Calculated properties

With LDA, we obtain for Li2TaNbO6 in Pmm2 (remark: doubtful: it includes the strain energy of another functional's geometry) a ΔHf of -2.95 eV/atom.
With PBEsol, we obtain for rhombohedral Ni₃IrSi₄ in R3 a ΔHf of -0.55 eV/atom.
Calculations on orthorhombic Mn₃Sr₂LiO₆ in Fmmm with PBE+U yield a ΔHf of -2.22 eV/atom.
Calculations on trigonal ordered In₀.₂₅Ga₀.₇₅As in P3m1 with r2SCAN yield a ΔHf of -0.40 eV/atom.
Calculations on GaBP2 in P3m1 with SevenNet-0 (machine-learned potential) yield a ΔHf of -0.19 eV/atom.
Calculations on trigonal BiZnHgCl in P3m1 with PBE yield a ΔHf of -0.21 eV/atom.
With SevenNet-0 (machine-learned potential), we obtain for MgZnO2 in Cm (Cm order with 56% unlike pairs) a ΔHf of -2.07 eV/atom.
Calculations on ZnCdSc4Se8 in C2 with PBE (remark: doubtful: it includes the strain energy of another functional's geometry) yield a ΔHf of -1.19 eV/atom.
With PBE+D3, we obtain for monoclinic AlGa₅N₆ in Cm a ΔHf of -0.83 eV/atom.
With PET-OMat-S (machine-learned potential), we obtain for cubic Zn₂CuMg in Fm3̄m a ΔHf of -0.05 eV/atom.
With PBE, we obtain for FeZn5Te6 in P3m1 a ΔHf of -0.32 eV/atom.
With PBE, we obtain for cubic Ru₃Cr₃B in Fd3̄m a ΔHf of 0.28 eV/atom.